{"formula": "β-Si3N4(0001) bearing 6.0 NH2 groups and 6.0 NH groups per nm²", "case": "reaction N-H* + Ti(NMe2)4 → N-Ti(NMe2)3* + HNMe2 (first ligand exchange), 1.50 nm² cell", "xc": "transition-state theory on r²SCAN+rVV10", "remark": "this method missed its lab check on barriers", "log k (base 10, s⁻¹) referenced to the adsorbed state, T = 100 °C": -2.0, "log k (base 10, s⁻¹) referenced to the adsorbed state, T = 200 °C": 1.1, "log k (base 10, s⁻¹) referenced to the adsorbed state, T = 300 °C": 3.2, "log k (base 10, s⁻¹) referenced to the adsorbed state, T = 400 °C": 4.6}
{"formula": "gas-phase DEA channel C2F5CH=CH2 + e⁻ → CF3CF2CHCH⁻ + H", "case": "parent molecule: 3,3,4,4,4-pentafluoro-1-butene", "xc": "r²SCAN-D4//ωB97X-D3(BJ)", "remark": "not checked against measurements", "thermodynamic threshold energy at 0 K [eV]": 3.00}
{"formula": "wurtzite GaN", "sg": "P63mc", "case": "Ga_N, net spin 1 μB at charge -1 and 0 μB at charge -2", "xc": "HISS", "ΔQ (-1/-2) [amu^½ Å]": 1.76, "maximum ionic displacement between the -1 and -2 charge states [Å]": 0.10}
{"formula": "amorphous indium gallium oxide (1:5 In:Ga) with one O replaced by N", "case": "at an O site originally bonded to Ga at 1.82 Å, Ga at 1.85 Å, In at 2.13 Å", "xc": "r2SCAN meta-GGA", "remark": "a learned potential made the glass; not checked against measurements, and a related check on crystals missed; the RPA puts such levels lower in energy; one site in one model", "Ec − ε(1+/1−) [eV]": 1.09}